Task: estimate the r2SCAN+rVV10 result for the (010) facet of TcSbO2F8 [P21/c] (top layer a half-occupied layer of O2F2, then Tc, 2 F, F, 2 F, SbOF2, SbOF2, 2 F, F, 2 F, Tc, O2F2 and Tc, from the bulk band edges).
Answer: CBM depth below vacuum 5.86 eV

Task: estimate the DFT-r2SCAN result for the (011) surface of K2PdS2 [Immm] (ending in K over S).
Answer: tensile surface stress τ averaged over in-plane directions 0.5 N/m

Q: What does r2SCAN+rVV10 give for the (100) surface of Y5Bi4Se [I4/m] (ending in half a plane of YSe over YBi)?
A: The electron work function is 3.27 eV.

Task: estimate the DFT-r2SCAN result for the (010) surface of Hf3Mn2Ga6 [Pmmn] (ending in Ga over Hf).
Answer: electron work function 4.40 eV

Q: What does DFT-r2SCAN give for a configurationally random alloy of Mg2.25Sn0.75N2 [Ia-3] (remark: The cell didn't keep the structure that is given, since its atoms moved up to 1.9 Å from their sites and it was strained by 6%, so its values are those of a distorted form)?
A: The average length of the magnesium–nitrogen bonds in this structure is 2.25 angstrom and the average length of the tin–nitrogen bonds in this structure is 2.49 angstrom.

Task: estimate the r2SCAN with HSE06 band edges result for a silicon-on-nitrogen antisite defect (Si_N) in chalcopyrite BeSiN2.
Answer: (1+/0) donor level above the valence band 2.80 eV, (1+/0) donor level below the conduction band 2.07 eV, (0/1-) acceptor level above the valence band 3.80 eV and (0/1-) acceptor level below the conduction band 1.07 eV

Task: estimate the DFT-r2SCAN result for the (0001) facet of scandium telluride (ScTe) [P63/mmc] (top layer a half-occupied layer of Te, then Sc).
Answer: outward displacement of the outermost Te atoms relative to the slab centre 0.04 angstrom

Task: estimate the DFT-HSE06 result for a pair made of boron substituting for silicon and an oxygen vacancy defect (B_Si–Vac_O) in Si2N2O [Cmc21].
Answer: magnetic moment (q = +1) 0 Bohr magnetons, magnetic moment (q = 0) 1 Bohr magnetons and magnetic moment (q = -1) 0 Bohr magnetons

Task: estimate the r2SCAN+U result for the (103) facet of magnesium nickel oxide (MgNi2O3) [Immm] (top layer MgNi2O3, then MgNi2O3, from the bulk band edges).
Answer: ionization energy 5.18 eV

Q: What does DFT-r2SCAN give for the (100) surface of ScIr2Ga [P4/mmm] (ending in IrGa over ScIr)?
A: The electron work function is 4.88 eV.

Q: What does DFT-HSE06 give for In on Cd's site in Cd2ZnS3 [Imm2]?
A: The (1+/0) donor level above the valence band is 2.34 eV and the (1+/0) donor level below the conduction band is 0.03 eV.

Q: What does DFT-r2SCAN give for the (111) facet of VRh3 intermetallic [Pm-3m] (top layer VRh3, then VRh3)?
A: The surface energy σ is 2.47 J/m2.